Computed values

1. bare m-HfO$_{2}$(-111) surface, Mo atom (bonded to O and 4 Cl, and to O of the surface) of intact adsorbed MoOCl4, coverage 0.76 per nm²: r2SCAN ΔSCF on r2SCAN+rVV10 geometries (remark: not checked against measurements; less sure, as electrons probably drifted into a level that the hole pulls down; less sure for a transition metal in a compound) shift in molybdenum 3d5/2 binding energy from that of molybdenum bonded to O and 4 Cl in MoOCl$_{4}$ vapour -2.16 eV, final-state (screening) contribution to the Mo 3d5/2 binding-energy shift relative to Mo bonded to O and 4 Cl in gaseous MoOCl$_{4}$ -1.45 eV